Computed values

Crystal, Case, Functional, Remark, Result
the reaction SiH4* → SiH3* + H* on Ru(10-15) precovered with 1.8 acac per nm², "1.69 nm² cell, acac: acetylacetonate", harmonic transition-state theory on r2SCAN+rVV10//rev-vdW-DF2, the same calculation in rev-vdW-DF2 missed its lab check on clean surfaces' barriers, "log10 of the backward rate constant in s⁻¹ (300 °C, per site at unit coverages) 11.0; log10 of the reaction probability per collision from the gas (300 °C, if the layer doesn't block it) 0.0"
reaction MoCp2* → Mo(cyclo[CCHCHCHCH])(Cp)* + H* on Si-terminated hexagonal MoSi2(10-11), -, harmonic transition-state theory on optB88-vdW//rev-vdW-DF2, "the same calculation in rev-vdW-DF2 missed its lab check on barriers; a lower path, on which other bonds change too, may exist; a much lower path may exist", "log10 of the backward rate constant in s⁻¹ (300 °C, per site at unit coverages) -2.9"
H–H bond cleavage (H2* → 2 H*) on Rh(211) at a Cp precoverage of 2.2 per nm², 1.78 nm² cell, harmonic transition-state theory on rev-vdW-DF2, "this method missed its lab check on clean surfaces' barriers; the layer rearranges into a higher form than its reference, and a lower one may exist", "log10 of the backward rate constant in s⁻¹ (300 °C, per site at unit coverages) 5.8; log10 of the reaction probability per collision from the gas (300 °C, if the layer doesn't block it) -0.9"
*SiH3SiH decomposition to *SiH3 + *SiH over the Si-terminated (021) facet of ZrSi2 (lattice constants c < a < b), -, harmonic transition-state theory on optB88-vdW//rev-vdW-DF2, "the same calculation in rev-vdW-DF2 missed its lab check on barriers; the barrier may be far too high, as the path may not begin at the reactant's lowest pose; the path may not begin at the reactant's pose", "log10 of the backward rate constant in s⁻¹ (300 °C, per site at unit coverages) 1.9"
AlH(CH3)2* → AlH(CH3)* + CH3* on F-precovered (9.8 nm⁻²) Al/Ir-terminated IrAl(110), 1.02 nm² cell, harmonic transition-state theory on RPBE//rev-vdW-DF2, "the surface itself rearranges; the layer rearranges into a higher form than its reference, and a lower one may exist; an adsorbed state may be short-lived; the layer has a lower arrangement that the search missed; the saddle has no imaginary mode on a rigid slab; the search may have missed a lower arrangement of the layer; may include a further rebuilding of the surface", "log10 of the backward rate constant in s⁻¹ (300 °C, per site at unit coverages) 5.0"
reaction Zr(Cp)* + H* → Zr* + CpH* on Al-terminated D023-ZrAl3(110), -, harmonic transition-state theory on rev-vdW-DF2, "this method missed its lab check on barriers; only an estimate, as no saddle converged", "log10 of the backward rate constant in s⁻¹ (300 °C, per site at unit coverages) 2.3"
reaction Si2H6* → 2 SiH3* on Ni/Si-terminated NiSi(111) precovered with 1.9 dmap per nm², "1.54 nm² cell, dmap: 1-dimethylamino-2-propoxide", harmonic transition-state theory on rev-vdW-DF2, this method missed its lab check on clean surfaces' barriers; the layer has a lower arrangement that the search missed, "log10 of the backward rate constant in s⁻¹ (300 °C, per site at unit coverages) -4.2; log10 of the reaction probability per collision from the gas (300 °C, if the layer doesn't block it) -5.3"
SiF2I2* → SiFI2* + F* on the Si/Ti-terminated C54-TiSi2(131) surface (lattice parameters a < b < c), -, harmonic transition-state theory on RPBE//rev-vdW-DF2, "it probably has a faster way to split; only an estimate, as no saddle converged; a reactant or product has no intact minimum", "log10 of the backward rate constant in s⁻¹ (300 °C, per site at unit coverages) -6.5"
the reaction Al(iPr-amd)(CH3)2* → Al(iPr-amd)(CH3)* + CH3* on Al-terminated Ni2Al3(10-11), "iPr-amd: N,N'-diisopropylacetamidinate", harmonic transition-state theory on RPBE//rev-vdW-DF2, "the barrier may be too low, as DFT didn't follow the whole path; the barrier may be far too high, as the path may not begin at the reactant's lowest pose", "log10 of the backward rate constant in s⁻¹ (300 °C, per site at unit coverages) 1.7; log10 of the reaction probability per collision from the gas (300 °C) -15.6"
reaction MoCp(CO)2(NO)* + O* → Mo(cyclo[CCHCHCHCH])(CO)2(NO)* + OH* on Mo(321), -, harmonic transition-state theory on RPBE//rev-vdW-DF2, "an adsorbate's ring lies on the surface, and has nearly left its metal", "log10 of the backward rate constant in s⁻¹ (300 °C, per site at unit coverages) -2.7"
reaction HCl* → Cl* + H* on Ni-terminated δ-Ni2Si(100) (axes b < a < c) precovered with 5.7 Cl per nm², 1.05 nm² cell, harmonic transition-state theory on r2SCAN+rVV10//rev-vdW-DF2, the same calculation in rev-vdW-DF2 missed its lab check on clean surfaces' barriers, "log10 of the backward rate constant in s⁻¹ (300 °C, per site at unit coverages) 5.9"
NH3* + F* -> NH2* + HF* on Pt (111), -, harmonic transition-state theory on r2SCAN+rVV10//rev-vdW-DF2, the same calculation in rev-vdW-DF2 missed its lab check on barriers, "log10 of the backward rate constant in s⁻¹ (300 °C, per site at unit coverages) 7.3"
Si2H6* + Br* → SiH3SiH2* + HBr* on Si-terminated NbSi2(10-12) with a Br precoverage of 6.5 per nm², 1.53 nm² cell, harmonic transition-state theory on RPBE//rev-vdW-DF2, "the surface itself rearranges; the layer rearranges into a higher form than its reference, and a lower one may exist; an adsorbed state may be short-lived; the barrier may be too high, as the path starts above the reactants' lowest state", "log10 of the backward rate constant in s⁻¹ (300 °C, per site at unit coverages) -6.5"
the reaction SiHCl3* → SiHCl2* + Cl* on Si-terminated TaSi2(10-12) precovered with 6.5 I per nm², 1.53 nm² cell, harmonic transition-state theory on RPBE//rev-vdW-DF2, "the surface itself rearranges; the layer rearranges into a higher form than its reference, and a lower one may exist; an adsorbed state may be short-lived; the search may have missed a lower arrangement of the layer", "log10 of the backward rate constant in s⁻¹ (300 °C, per site at unit coverages) -0.3"
the reaction WF6* + Zn* → WF5* + ZnF* on W(110), -, harmonic transition-state theory on RPBE//rev-vdW-DF2, "only an estimate, as no saddle converged; further bonds break past the saddle", "log10 of the backward rate constant in s⁻¹ (300 °C, per site at unit coverages) -0.9"
reaction Cu(hfac)(vtms)* → Cu(hfac)* + vtms* on Cu(111), "hfac: hexafluoroacetylacetonate, vtms: vinyltrimethylsilane, SiC5H12", harmonic transition-state theory on RPBE//rev-vdW-DF2, "only an estimate, as no saddle converged", "log10 of the backward rate constant in s⁻¹ (300 °C, per site at unit coverages) 1.7; log10 of the reaction probability per collision from the gas (300 °C) -24.3"
reaction ScCp2Cl* → Sc(cyclo[CCHCHCHCH])CpCl* + H* on Al/Sc-terminated Al3Sc(111), -, harmonic transition-state theory on optB88-vdW//rev-vdW-DF2, "the same calculation in rev-vdW-DF2 missed its lab check on barriers; an adsorbate's ring lies on the surface, and has nearly left its metal", "log10 of the backward rate constant in s⁻¹ (300 °C, per site at unit coverages) -0.2"
reaction Cu(hfac)* → Cu* + hfac* on Al/Cu-terminated θ-CuAl2(101), hfac: hexafluoroacetylacetonate, harmonic transition-state theory on RPBE//rev-vdW-DF2, "the surface itself rearranges; the saddle has no imaginary mode on a rigid slab; the barrier may be far too high, as the path may not begin at the reactant's lowest pose", "log10 of the backward rate constant in s⁻¹ (300 °C, per site at unit coverages) 13.1"
the reaction Mo(NH)F* + H* → Mo(NH)* + HF* on Mo/N-terminated β-Mo2N(001), -, harmonic transition-state theory on rev-vdW-DF2, this method missed its lab check on barriers; the program warned about an electronic state, "log10 of the backward rate constant in s⁻¹ (300 °C, per site at unit coverages) 11.0"
"Ir(CH2CHCH)* dissociation to Ir* + CH2CHCH* on the Si-terminated (011) surface of IrSi, axes ordered b < a < c, with a precoverage of 15.3 Si per nm²", 1.57 nm² cell, harmonic transition-state theory on r2SCAN+rVV10//rev-vdW-DF2, "the same calculation in rev-vdW-DF2 missed its lab check on clean surfaces' barriers; the surface itself rearranges; an adsorbed state may be short-lived; the layer is metastable; the barrier may be too low, as DFT didn't follow the whole path; may be too fast, as any rise to the separated fragments isn't counted", "log10 of the backward rate constant in s⁻¹ (300 °C, per site at unit coverages) 2.7"
dissociation of SiHCl3* into SiHCl2* and Cl* on the Si-terminated (112) surface of tetragonal WSi2 precovered with 14.5 Si/nm², 1.24 nm² cell, harmonic transition-state theory on RPBE//rev-vdW-DF2, the surface itself rearranges; an adsorbed state may be short-lived; the search may have missed a lower arrangement of the layer; the saddle is mainly another motion than the bond's breaking, "log10 of the backward rate constant in s⁻¹ (300 °C, per site at unit coverages) -3.7"
the reaction HCl* → Cl* + H* on Si-terminated Mo3Si(110) precovered with 11.8 N per nm², 1.35 nm² cell, harmonic transition-state theory on optB88-vdW//rev-vdW-DF2, "the same calculation in rev-vdW-DF2 missed its lab check on clean surfaces' barriers; the surface itself rearranges; the layer rearranges into a higher form than its reference, and a lower one may exist; the layer has a lower arrangement that the search missed; counts from the reactant's rearranged layer; the top may be too high, as its layer is in a higher form than the reactant's; may include a further rebuilding of the surface; the barrier may be far too high, as the top wasn't joined to the reactant; no saddle, as the path falls straight to the products", "log10 of the backward rate constant in s⁻¹ (300 °C, per site at unit coverages) -17.3"
"AlH(CH3)2* dissociation to Al(CH3)2* + H* on the Al/Ni termination of NiAl(110), Cp-precovered at 3.7 nm⁻²", 1.64 nm² cell, harmonic transition-state theory on r2SCAN+rVV10//rev-vdW-DF2, "the same calculation in rev-vdW-DF2 missed its lab check on clean surfaces' barriers; an adsorbed state may be short-lived; the layer rearranges into a higher form than its reference, and a lower one may exist", "log10 of the backward rate constant in s⁻¹ (300 °C, per site at unit coverages) 10.4"
the reaction Ir(cyclo[CH2CH2CHCHCH2CHCHCH])(MeCp)* → Ir(MeCp)* + cyclo[CH2CH2CHCHCH2CHCHCH]* on Ir(100), -, harmonic transition-state theory on r2SCAN+rVV10//rev-vdW-DF2, "the same calculation in rev-vdW-DF2 missed its lab check on barriers; close to its periodic image, so may depend on the cell's size; DFT didn't follow the whole path", "log10 of the backward rate constant in s⁻¹ (300 °C, per site at unit coverages) -5.3"